{"compound": "AgMg2GaO4", "space_group": "I-42m", "method": "r2SCAN", "harmonic mean of the directional hole effective masses [m0]": 2.317}
{"compound": "ordered In1.5Al0.5Se3", "space_group": "Cm, #8", "method": "r2SCAN+D4", "harmonic mean of the directional hole effective masses [m0]": 0.813}
{"compound": "Ba6SeSTe4", "space_group": "C2/m", "method": "r2SCAN", "harmonic mean of the directional hole effective masses [m0]": 0.498}
{"compound": "ZnCd3As4O14", "space_group": "C2, #5", "method": "r2SCAN", "harmonic mean of the directional hole effective masses [m0]": 1.628, "largest normal-mode wavenumber at the simulation cell's Brillouin-zone center [cm-1]": 944.0}